Simulation summary

When CsCuS (Pnma) is calculated with r2SCAN+rVV10 shifted to the HSE06 gap, the zero-frequency electronic refractive index is 2.01, the clamped-ion dielectric permittivity ε(∞) is 4.05, the real part of the complex refractive index at 589 nm is 2.17, the birefringence in the long-wavelength limit is 0.331, the optical birefringence at 589 nm is 0.570 and the direct optical absorption onset E_onset at 1 μm⁻¹ is 2.54 eV. We ran r2SCAN shifted to the HSE06 gap on Y3Ga5HfO14 (P321) and found that its zero-frequency electronic refractive index is 1.88, its clamped-ion dielectric permittivity ε(∞) is 3.55, its real part of the complex refractive index at 589 nm is 1.91, its birefringence in the long-wavelength limit is 0.048, its optical birefringence at 589 nm is 0.051 and its Abbe number V_d is 47. We ran r2SCAN shifted to the HSE06 gap on KLiRuF6 (P312) and found that its zero-frequency electronic refractive index is 1.51, its clamped-ion dielectric permittivity ε(∞) is 2.27, its real part of the complex refractive index at 589 nm is 1.53, its birefringence in the long-wavelength limit is 0.017, its optical birefringence at 589 nm is 0.022 and its direct optical absorption onset E_onset at 1 μm⁻¹ is 2.54 eV. When Rb2WBr5Cl (Fmm2) is calculated with r2SCAN+U+rVV10 shifted to the HSE06 gap, the zero-frequency electronic refractive index is 2.02, the clamped-ion dielectric permittivity ε(∞) is 4.10, the real part of the complex refractive index at 589 nm is 2.28, the birefringence in the long-wavelength limit is 0.117, the optical birefringence at 589 nm is 0.443 and the direct optical absorption onset E_onset at 1 μm⁻¹ is 1.88 eV. We ran r2SCAN+rVV10 shifted to the HSE06 gap on RbK2MnS4 (I-42m) and found that its zero-frequency electronic refractive index is 2.14, its clamped-ion dielectric permittivity ε(∞) is 4.56, its real part of the complex refractive index at 589 nm is 2.93, its birefringence in the long-wavelength limit is 0.061, its optical birefringence at 589 nm is 0.593 and its direct optical absorption onset E_onset at 1 μm⁻¹ is 2.08 eV. When Rb3KAu2As2 (Pm) is calculated with r2SCAN+rVV10 shifted to the HSE06 gap, the zero-frequency electronic refractive index is 2.61, the clamped-ion dielectric permittivity ε(∞) is 6.83, the real part of the complex refractive index at 589 nm is 3.22, the birefringence in the long-wavelength limit is 0.538, the optical birefringence at 589 nm is 0.860 and the direct optical absorption onset E_onset at 1 μm⁻¹ is 2.01 eV. When Ca2SnO2S2 (C2/m) is calculated with r2SCAN shifted to the HSE06 gap, the zero-frequency electronic refractive index is 2.18, the clamped-ion dielectric permittivity ε(∞) is 4.77, the real part of the complex refractive index at 589 nm is 2.26, the birefringence in the long-wavelength limit is 0.182, the optical birefringence at 589 nm is 0.217 and the Abbe number V_d is 20. We ran r2SCAN shifted to the HSE06 gap on K3Sc2RhO6 (C2/m) and found that its zero-frequency electronic refractive index is 1.98, its clamped-ion dielectric permittivity ε(∞) is 3.91, its real part of the complex refractive index at 589 nm is 2.02, its birefringence in the long-wavelength limit is 0.131, its optical birefringence at 589 nm is 0.149 and its Abbe number V_d is 29.